Simulation summary

According to r2SCAN+rVV10, the reaction Te(C2H5)2(g) → TeC2H5* + C2H5* (dissociative adsorption; TeC2H5 goes to the Sb atom and C2H5 to the Ga atom) at two bonded surface atoms (bare Ga and bare Sb) on clean (110)-oriented GaSb surface (in-plane supercell area 1.58 nm²) has a R(Te-Sb) in the transition-state geometry, new bond of 3.57 Å, a R(C-Ga) in the transition-state geometry, new bond of 2.32 Å, a TS bond length of the Te–C bond that is cleaved of 2.91 Å and a lower bound on the magnitude of the imaginary frequency at the transition state of 270 cm^-1.